Calculated properties

Compound  Symmetry  Functional  Energy to give off solid Se [eV per Se atom]  Mass that the first step gives off as Se [%]
AgInP2Se6  P-31c  r2SCAN+rVV10  0.28  44.5